We ran DFT-r2SCAN on H at the Σ13 symmetric tilt grain boundary of hcp Ru with boundary plane (314̄0) and tilt axis [0001] (preferred interstitial site, areal solute density 1/0.83 nm⁻²) (remark: this method missed its lab check) and found that its solute trapping energy relative to an interstitial site in bulk Ru, negative if trapped is -0.22 eV.